Al3P2Sb (P3m1, No. 156) by MACE-MPA-0 (machine-learned potential) → elastic stiffness coefficient c44 31.53 GPa, VRH Poisson's ratio 0.309, Vickers hardness HV from an empirical formula 5.172 GPa, longitudinal wave velocity of the polycrystalline aggregate 6.268 km/s, polycrystalline transverse sound velocity 3.296 km/s, Debye temperature from elastic wave velocities 384.6 K